Calculated properties

KNbI3Cl3 (R3m) by r2SCAN+rVV10 => electron eff. mass (ab plane) 1.4 m₀, electron effective mass along c 1.5 m₀
MnTl2SiPo4 (I-42m) by r2SCAN+rVV10 => electron eff. mass (ab plane) 0.24 m₀, electron effective mass along c 1.1 m₀
BaCuF5 (Immm) by DFT-r2SCAN => electron effective mass along the b axis 2.2 m₀, electron effective mass along c 6.4 m₀
BaCu4SeS2 (P4/mmm) by DFT-r2SCAN => electron eff. mass (ab plane) 0.24 m₀
C11H10N2O2S2 (P-1) by r2SCAN+rVV10 => electron effective mass at 10° from [11−1] 2.0 m₀, electron effective mass at 12° from [1−10] 7.9 m₀, electron effective mass at 17° from [011] 9.3 m₀
Mg3WN4 (Pmn21) by DFT-r2SCAN => m_e*[100] 2.7 m₀, electron effective mass along c 3.8 m₀, electron effective mass along the b axis 6.1 m₀
Hf2MoO6 (P-1) by r2SCAN+U => m_e* (39° from [001]) 1.6 m₀, CB effective mass m_e* at 45° from the a* direction 2.4 m₀, electron effective mass at 21° from the normal to the ac plane 7.9 m₀
K2NdErSe4 (P2/m) by r2SCAN+rVV10 => electron effective mass along the b axis 0.44 m₀, effective mass m_n* for electrons 6° away from the a axis 0.53 m₀, m_e* (6° from c*) 0.79 m₀
BaSrH3Br (P3m1) by DFT-r2SCAN => electron eff. mass (ab plane) 0.64 m₀, electron effective mass along c 0.48 m₀
Fe2GeO4 (I41/a) by r2SCAN+U => electron eff. mass (ab plane) 0.38 m₀, electron effective mass along c 0.38 m₀
Hf2ZrN4 (Cmcm) by DFT-r2SCAN => m_e*[100] 0.33 m₀, electron effective mass along the b axis 0.46 m₀, electron effective mass along c 0.52 m₀
ZnSnSi2O6 (C2/c) by DFT-r2SCAN => m_e* (19° from [001]) 0.91 m₀, CB effective mass m_e* at 19° from the a* direction 2.1 m₀, electron effective mass along the b axis 2.1 m₀
PbBi2Po4 (R-3m) by r2SCAN+rVV10 => electron eff. mass (ab plane) 0.071 m₀, electron effective mass along c 0.12 m₀
CdSn2S2Br2 (C2/m) by r2SCAN+rVV10 => electron effective mass along the b axis 0.41 m₀, effective mass m_n* for electrons 6° away from the a axis 0.48 m₀, m_e* (6° from c*) 0.67 m₀
RbAgPuSe3 (Cmcm) by r2SCAN+rVV10 => m_e*[100] 3.8 m₀, electron effective mass along c 12 m₀
C4H10N8O6Sr (P-1) by r2SCAN+rVV10 => effective mass m_n* for electrons 2° away from the a axis 5.8 m₀, electron effective mass at 18° from the normal to the ac plane 36 m₀
Cs2SrBr2Cl2 (I4/mmm) by r2SCAN+rVV10 => electron eff. mass (ab plane) 0.39 m₀, electron effective mass along c 0.44 m₀
La3MgAlTe7 (P63) by r2SCAN+rVV10 => electron eff. mass (ab plane) 2.2 m₀, electron effective mass along c 0.70 m₀
CuRhF6 (R-3) by DFT-r2SCAN => electron eff. mass (ab plane) 3.5 m₀, electron effective mass along c 1.4 m₀
Li7VAs4 (C2/c) by DFT-r2SCAN => electron effective mass along the b axis 2.1 m₀, m_e* (9° from [001]) 2.1 m₀, CB effective mass m_e* at 9° from the a* direction 4.6 m₀
SrZr2F10 (C2/c) by DFT-r2SCAN => effective mass m_n* for electrons 7° away from the a axis 2.0 m₀, m_e* (7° from c*) 4.7 m₀
C20H15N3O2 (P-1) by r2SCAN+rVV10 => m_e*[100] 6.0 m₀, electron effective mass at 11° from the normal to the ac plane 49 m₀
Ba2ZrMoO6 (I4/mmm) by r2SCAN+U => electron eff. mass (ab plane) 0.43 m₀
C8H10N4Se2 (C2/c) by r2SCAN+rVV10 => electron effective mass at 11° from [101] 1.1 m₀, electron effective mass at 15° from [10−1] 13 m₀, electron effective mass along the b axis 14 m₀